{"formula": "Al2SbBi", "sg": "I-42d, tetragonal", "case": "(110)-oriented surface, 4.4 Å thick film", "xc": "r²SCAN", "E_surf [J/m2]": 0.47}
{"formula": "ordered Ga0.5Al0.5Sb", "sg": "C222, orthorhombic", "case": "point defect Te_Sb, 6.25% Te substitution", "xc": "PBEsol", "density of states within about 0.4 eV of the Fermi energy [states/eV per atom]": 0.378}
{"formula": "TlInF3", "sg": "I4/mmm, tetragonal", "case": "(100)-oriented surface, 4.3 Å thick film", "xc": "HSEsol", "ionisation energy [eV]": 7.05}
{"formula": "La2Rh2Zn", "sg": "C2/c, monoclinic", "case": "(001)-oriented surface, 7.7 Å thick film", "xc": "optB88-vdW", "density of states within about 0.2 eV of the Fermi energy [states/eV per atom]": 0.576}
{"formula": "L10 AuCu", "sg": "P4/mmm", "case": "Sb substituting for Cu, 1 in 16", "xc": "HSE06", "substitution energy E_sub [eV]": 0.67}
{"formula": "Cu7Zn2Ga2", "sg": "Imm2, orthorhombic", "case": "(010)-oriented surface, 5.4 Å thick film", "xc": "LDA", "remark": "doubtful: it includes the strain energy of another functional's geometry", "E_surf [J/m2]": 1.92}
{"formula": "K2CuBr3", "sg": "Pnma, orthorhombic", "case": "point defect V_Br (q = 0) (site 1 of 3), 48-atom cell, μ_i = μ_i(pure element)", "xc": "PBEsol", "energy of formation [eV]": 3.80}
{"formula": "LaIrGe", "sg": "P2_13, cubic", "case": "(001)-oriented surface, 9.7 Å thick film", "xc": "r²SCAN", "E_surf [J/m2]": 1.31}
{"formula": "La3YLu4O12", "sg": "Pm, monoclinic", "xc": "MACE-MPA-0 (machine-learned potential)", "B_0 [GPa]": 144}
{"formula": "IrPt", "sg": "P4/nmm, tetragonal", "xc": "r²SCAN+D3(BJ)-ATM+SOC", "density of states within about 0.4 eV of the Fermi energy [states/eV per atom]": 1.075}
{"formula": "Li2Sc2TiRu3O12", "sg": "P1", "xc": "SevenNet-l3i5 (machine-learned potential)", "E_f [eV per atom]": -2.04}
{"formula": "YRh2Bi2", "sg": "Pmmn, orthorhombic", "case": "(010)-oriented surface, 7.1 Å thick film", "xc": "TM", "density of states within about 0.2 eV of the Fermi energy [states/eV per atom]": 0.752}
{"formula": "CrCo2", "sg": "Cmcm", "xc": "WC", "density of states within about 0.2 eV of the Fermi energy [states/eV per atom]": 1.121}
{"formula": "Ca2MgSe3", "sg": "Immm, orthorhombic", "case": "(100)-oriented surface, 4.0 Å thick film", "xc": "PBEsol+D3(BJ)", "ionisation energy [eV]": 4.96}
{"formula": "Cu2P", "sg": "Fm-3m, cubic", "xc": "MACE-MPA-0 (machine-learned potential)", "remark": "without LO-TO splitting", "highest-frequency Γ mode without LO–TO splitting [cm-1]": 258}
{"formula": "Sc3As2Te", "sg": "I4/mmm", "case": "neutral As vacancy, 30-atom cell", "xc": "r²SCAN", "mean radial displacement of the defect's first coordination shell (positive outward) [angstrom]": 0.152, "maximum change in position of a host atom [angstrom]": 0.267}
{"formula": "CdZn6O7", "sg": "Imm2, orthorhombic", "case": "point defect Al_Zn (site 3 of 3), substitution level 1/12", "xc": "HSE06", "computed width of the largest electronic gap close to E_F [eV]": 1.590, "computed energy separation between the highest filled and lowest empty states [eV]": 0.000}
{"formula": "Na2CdTiO4", "sg": "I-4", "case": "(100) surface, 12.7 Å film", "xc": "N12-SX", "electron affinity χ [eV]": 2.93}
{"formula": "CuInS2", "sg": "R3m, rhombohedral", "xc": "r²SCAN", "computed band gap E_g [eV]": 0.00, "observed": "CuInS2 (chalcopyrite, I-42d): band gap = 1.5 eV"}
{"formula": "Cr8N", "sg": "P4_2/mnm, tetragonal", "case": "(100)-oriented surface, 12.4 Å thick film", "xc": "r²SCAN", "density of states within about 0.2 eV of the Fermi energy [states/eV per atom]": 0.901}
{"formula": "PtSe2Br2", "case": "point defect Se_Br (q = 0) in a sheet, periodic cell with 20 atoms", "xc": "r²SCAN", "remark": "doubtful", "ionisation energy [eV]": 6.12}
{"formula": "RbLi2BiCl6", "sg": "R-3", "case": "(11-20) surface, 6.6 Å film", "xc": "HSE06", "remark": "doubtful: the cells may differ in a second way, such as a distortion that only some of them made, so their differences needn't come from the stated change", "computed E_g (direct) [eV]": 4.728}
{"formula": "ordered InP0.125As0.75Sb0.125", "sg": "Pmm2, orthorhombic", "case": "point defect V_In (q = 0) (next to 2 As, 1 P and 1 Sb), 32-atom cell, μ_i = μ_i(pure element)", "xc": "PBEsol+D3(BJ)", "remark": "doubtful: it includes the strain energy of another functional's geometry", "energy of formation [eV]": 2.67}
{"formula": "ordered Zn0.2Cd0.8Se0.8S0.2", "sg": "I-4, tetragonal", "xc": "HSE06", "mean atomic volume [Å3/atom]": 27.0}
{"formula": "ordered Mg0.5Cd0.5Zn2Rh4Ge", "sg": "I4/mmm, tetragonal", "xc": "BEEF-vdW", "remark": "doubtful: it includes the strain energy of another functional's geometry", "E_f [eV per atom]": -0.45}
{"formula": "B20 RuSi", "case": "point defect Se_Ru, substitution level 1/16", "xc": "PBEsol", "remark": "doubtful: the moment doesn't fit the electron count, so bands are partly filled on this k-mesh", "M_tot per cell [Bohr magnetons]": 1.094, "largest on-site spin moment [Bohr magnetons]": 0.098}
{"formula": "RuPt2Ni2Al5", "sg": "P4mm, tetragonal", "case": "(110)-oriented surface, 4.2 Å thick film", "xc": "PBEsol", "electron work function [eV]": 4.91}
{"formula": "ScFeGe", "sg": "P4/nmm", "case": "neutral Sc-on-Ge antisite, 24-atom cell, from the pure elements", "xc": "HSE06", "remark": "doubtful: it includes the strain energy of another functional's geometry", "energy of formation [eV]": 3.92}
{"formula": "TaV3Ga2C2", "sg": "P3m1", "case": "Fe substituting for V (site 1 of 3), 16.7% Fe", "xc": "PBEsol+DMFT", "largest persistent d-electron local moment in the paramagnet [Bohr magnetons]": 1.055, "highest instantaneous on-site magnetic moment of the d electrons [Bohr magnetons]": 1.975}
{"formula": "L12 TiAl3", "sg": "Pm-3m, cubic", "case": "(111)-oriented surface, 11.4 Å thick film", "xc": "rev-vdW-DF2", "electron work function [eV]": 4.50}
{"formula": "Ca6CoNiMn2O12", "sg": "R32, rhombohedral", "xc": "HSE06", "remark": "not the ground state", "net magnetization [μ_B/atom]": 0.50}
{"formula": "Sr2TaO4", "sg": "I4/mmm, tetragonal", "case": "(100)-oriented surface, 10.0 Å thick film", "xc": "r²SCAN+D3(BJ)-ATM", "electron work function [eV]": 2.79}